Simulation summary

We ran r²SCAN on zircon-type scandium phosphate and found that its heat of formation is -3.22 eV/atom.

We ran GGA-PBEsol on InTi2S (R3m) and found that its elastic modulus C13 is 80.71 GPa, its elastic modulus C33 is 185.4 GPa, its elastic modulus C44 is 81.21 GPa, its directionally averaged bare plasma frequency is 3.191 eV, its bare in-plane plasma frequency ωp,ab is 3.643 eV and its Drude ħω_p (c-axis component) is 2.001 eV.

When Ti4N5 (I4/m) is calculated with LDA, the V/N is 9.7 Å³/atom.

We ran N12 on BeHg4SeTe4 (R3m) and found that its V/N is 31.5 Å³/atom.

When PdRh2Zn (I-4m2) is calculated with LDA, the heat of formation is -0.16 eV/atom.

We ran r²SCAN on MgHfPtZn (F-43m) (at 15 GPa) and found that its unit-cell edge length a is 6.268 Å, its density ρ is 12.49 g cm⁻³, its mean NN distance is 2.714 Å, its smallest first-neighbour distance of zinc is 2.714 Å, its d_max from Zn to its first coordination shell is 2.714 Å and its relative change in volume ΔV/V0 is -8.783 %.

When Sc2MgSiO6 (R-3) is calculated with GGA-PBEsol, the lowest q = 0 optical phonon frequency ν_opt (minus sign if imaginary) is 218.8 cm⁻¹, the ε∞ (isotropic average) is 4.262, the polarization-averaged long-wavelength refractive index is 2.065 and the double refraction (ne − no) is -0.091.

We ran HSE06 on AgSrSCl (P4/nmm) (under uniaxial strain of +2.4% in the [001] direction, other dimensions fixed) and found that its calculated minimum direct energy gap is 2.073 eV.

When CdAg2GeS2Se2 (Fmm2) is calculated with HSE06, the calculated band gap Eg is 1.14 eV.

We ran GGA-PBEsol on InGa5P3Sb3 (P3m1) and found that its heat of formation is -0.14 eV/atom.

When B33 NiHf (Cmcm) is calculated with r²SCAN, the density of electronic states g(E) within roughly 0.2 eV on either side of the Fermi level is 0.581 states/eV per atom, the avg. Fermi velocity vF is 3.569 10⁵ m/s, the directionally averaged bare plasma frequency is 3.877 eV and the product of resistivity and electron mean free path, averaged over directions is 14.62 10⁻¹⁶ Ω m².

When Mg4CuGa (I422) (+1.5% biaxial strain in the (100) plane) is calculated with PET-MAD-S 1.6 (machine-learned potential), the V/N is 19.2 Å³/atom.

We ran r2SCAN+SOC on ordered Ba0.5Sr0.5F (R-3m) and found that its heat of formation is -3.10 eV/atom.

When Sc2Ba2AsP (Imma) is calculated with MACE-MPA-0 (machine-learned potential), the GH is 11.90 GPa, the Young's modulus E in the Hill approximation is 32.17 GPa, the maximum zone-centre phonon frequency ω_max of the modelled cell is 257.9 cm⁻¹, the energy relative to the composition-weighted average of BaScAs and BaScP in their P4/nmm forms is -6.159 meV atom⁻¹, the Poisson's ratio from the Hill-averaged bulk and shear moduli is 0.352 and the polycrystalline longitudinal sound velocity is 3.644 km s⁻¹.

When Zn3Hg2Cd3S8 (P3m1) (biaxially strained by -2% in the (0001) plane) is calculated with PET-MAD-S 1.6+D3(BJ) (machine-learned potential), the strain-induced change in total energy is 5.794 meV atom⁻¹ and the average in-plane stress (tensile positive) is -2.062 GPa.

When Zr2SiAsTe2 (P-4m2) (lattice parameters set to Zr2GeAsTe2 values) is calculated with HSE06+D3(BJ), the calculated band gap Eg is 0.00 eV.

When KBaHf2O6 (Fm-3m) is calculated with GAM, the density of electronic states g(E) within roughly 0.2 eV on either side of the Fermi level is 0.609 states/eV per atom.

When Ir2CuAl (P4mm) is calculated with PET-MAD-S 1.6 (machine-learned potential), the elastic modulus C44 is 165.3 GPa, the Poisson's ratio from the Hill-averaged bulk and shear moduli is 0.312, the polycrystalline longitudinal sound velocity is 4.877 km s⁻¹, the transverse wave speed cT in a polycrystalline solid is 2.548 km s⁻¹ and the θD from the mean sound velocity is 358.5 K.

We ran r²SCAN on Al3Ga2IrSc3 (P-62m) and found that its phonon resistivity ρph perpendicular to c at room temperature is 29.72 micro-ohm cm, its c-axis ρe-ph at room temperature is 22.52 micro-ohm cm, its e-ph coupling constant is 0.240 and its conduction-electron mean free path at room temperature is 10.33 nm.

We ran HSE06+D3 on selenium monosulfide (SeS) (P1) (remark: without LO-TO splitting) and found that its highest Γ-point phonon frequency is 477 cm⁻¹.

When r-boron nitride (R3m) (under an applied pressure of 3 GPa) is calculated with rev-vdW-DF2 (remark: doubtful: two programs disagree under rev-vdW-DF2), the isotropic average of the lattice thermal conductivity tensor at room temperature is 321.9 W/m·K and the lattice contribution to the thermal conductivity normal to the c axis at room temperature is 472.5 W/m·K. When BN (h-BN, P63/mmc) at ambient pressure is measured, the thermal conductivity is 390 W/(m K) (in the basal plane, 298 K). When BN (zincblende, F-43m) at ambient pressure is measured, the thermal conductivity is 7.6 W/(cm K) (298 K).

When Sn8RhRu3 (P422) is calculated with HSEsol+SOC, the calculated band gap Eg is 0.00 eV.

We ran GGA-PBEsol on Bi2AsN (P4/mmm) and found that its density ρ is 9.711 g cm⁻³, its mean NN distance is 2.778 Å, its unit-cell edge length a is 3.950 Å, its cell parameter along the c axis is 5.555 Å and its mean bond length between the Bi site and its 6 nearest neighbours is 2.788 Å.

When Cr2NbC2 (R-3m) is calculated with mBEEF, the density of electronic states g(E) within roughly 0.2 eV on either side of the Fermi level is 0.906 states/eV per atom.